DFT results

Q: What does DFT (r2SCAN) give for Hf2ZrZn (space group #99)?
A: The number of electrons in occupied 5d states per Hf atom is 3.1, the band center ε_5d − E_F of occupied Hf states is -1.64 eV, the number of electrons in occupied 4d states per Zr atom is 3.3, the band center ε_4d − E_F of occupied Zr states is -1.49 eV, the number of electrons in occupied 3d states per Zn atom is 9.9 and the band center ε_3d − E_F of occupied Zn states is -7.35 eV.

Q: What does DFT (r2SCAN) give for La3Cu3Au2 (space group #63)?
A: The imaginary dielectric function ε_2 (interband only) at 0.5 eV is 100, the imaginary dielectric function ε_2 (interband only) at 0.75 eV is 68, the imaginary dielectric function ε_2 (interband only) at 1 eV is 46, the imaginary dielectric function ε_2 (interband only) at 1.25 eV is 31, the imaginary dielectric function ε_2 (interband only) at 1.5 eV is 19 and the imaginary dielectric function ε_2 (interband only) at 2 eV is 9.8.

Task: estimate the r2SCAN+U result for Mn3VSb2(PO4)6 (space group #146).
Answer: energy above the ground-state hull 91 meV atom⁻¹, D_calc 3.65 g/cm^3 and formation enthalpy with spin-orbit coupling -2.235 eV/atom

Q: What does DFT (r2SCAN) give for AgCu2TeSe (space group #11)?
A: The C46 is 0.8 GPa.

Task: estimate the DFT (r2SCAN) result for Sc3Mg8 (space group #166).
Answer: average QTAIM atomic volume of Sc 22.2 Å3 and average QTAIM atomic volume of Mg 21.9 Å3

Task: estimate the r2SCAN+U+rVV10 result for Na2CeCuCl8 (space group #2).
Answer: nearest-neighbour bond length d(Cu–Cl) 2.25 Å, nearest-neighbour bond length d(Ce–Cl) 2.59 Å and nearest-neighbour bond length d(Na–Cl) 2.72 Å

Q: What does r2SCAN+U give for RbZnMoF6 (space group #74)?
A: The spontaneous magnetization is 0.23 T.

Task: estimate the DFT (r2SCAN) result for YSc2MgPt4 (space group #166).
Answer: formation enthalpy -1.18 eV/atom